* Li4Sn2S5O (Cm): DFT-LDA (remark: doubtful: it includes the strain energy of another functional's geometry) energy of mixing ΔE_mix (reference states: Li₂SnO₃ and Li₂SnS₃, both in space group Cmc21) 37.22 meV atom⁻¹